DFT results

| Compound | Space group | Case | Theory | Remark | Result |
|---|---|---|---|---|---|
| Zr3O | P6322 | - | DFT-HSE06 | - | density of electronic states g(E) within roughly 0.4 eV on either side of the Fermi level 0.472 states/eV per atom |
| NbSn4S6Se4 | P3m1 | tellurium dopant on a selenium site (site 3 of 4), 1 in 12 | DFT-r2SCAN | doubtful: the cells may differ in a second way, such as a distortion that only some of them made, so their differences needn't come from the stated change | density of electronic states g(E) within roughly 0.4 eV on either side of the Fermi level 0.176 states/eV per atom |
| YCu4Ga | Cmmm | indium dopant on a gallium site, 1 in 6 | BLYP | - | density of electronic states g(E) within roughly 0.4 eV on either side of the Fermi level 0.474 states/eV per atom |
| MgSc3Ni2 | P4/mmm | - | WC | - | density of electronic states g(E) within roughly 0.4 eV on either side of the Fermi level 0.814 states/eV per atom |
| rutile vanadium(IV) oxide | P42/mnm | - | DFT (LDA) | - | density of electronic states g(E) within roughly 0.4 eV on either side of the Fermi level 0.660 states/eV per atom; degree of spin polarisation around E_F 47.42 %; max. atomic spin moment m_s 0.915 μB |
| SrMg5Zn2 | Immm | copper dopant on a magnesium site (10-fold site), 1 in 15 | HISS | - | density of electronic states g(E) within roughly 0.4 eV on either side of the Fermi level 0.406 states/eV per atom |
| Au7In6Sn2 | R3 | zinc dopant on an indium site (11-fold site), 1 in 12 | DFT-r2SCAN | - | density of electronic states g(E) within roughly 0.4 eV on either side of the Fermi level 0.368 states/eV per atom |
| Ba2Pd6SiP | R-3m | - | DFT-HSE06 | - | density of electronic states g(E) within roughly 0.4 eV on either side of the Fermi level 0.308 states/eV per atom |